Compound	System	Method	Remark	Activation barrier relative to the adsorbed reactant [eV]
the reaction Ru(Me-amd)(CO)2* → Ru(Me-amd)(CO)* + CO* on Ru(0001)	Me-amd: N,N'-dimethylacetamidinate	r2SCAN+rVV10//rev-vdW-DF2	the same calculation in rev-vdW-DF2 missed its lab check	0.49
ligand dissociation Mo((CH3)3CN)Cl2* → MoCl2* + (CH3)3CN* on the (110) facet of Mo	-	r2SCAN+rVV10//rev-vdW-DF2	the same calculation in rev-vdW-DF2 missed its lab check; a bond is so stretched that an adsorbate may be little more than its pieces	0.62